{"compound": "CGe2Si5", "space_group": "No. 121", "system": "[110], [001] shear strain component = +1.5%", "method": "DFT (LDA)", "remark": "doubtful: the gap is so narrow that the bands may be crossed or inverted", "calculated minimum direct band gap [eV]": 0.272}